DFT results

a mean-field microkinetic model on RPBE//rev-vdW-DF2 (worse than guessing on published processes) run on thermal ALD of Mo on Mo(110) from Mo(N(CH3)2)4, then O2, then CH3OH, doses: 10 Pa for 2 s then 100 Pa for 10 s then 100 Pa for 10 s, with 5 s purges (remark: this model missed its lab check; the model has no sink for the precursor's carbon, so any that stays limits growth; saturation is unsure, as dense layers rebuild the surface; no growth of Mo; that may be false, as this functional puts deposition too far uphill) finished: net growth per cycle (GPC) of Mo at 100 °C = 0.00 atoms/nm², net growth per cycle (GPC) of Mo at 200 °C = 0.00 atoms/nm², net growth per cycle (GPC) of Mo at 300 °C = 0.00 atoms/nm², net growth per cycle (GPC) of Mo at 400 °C = 0.00 atoms/nm²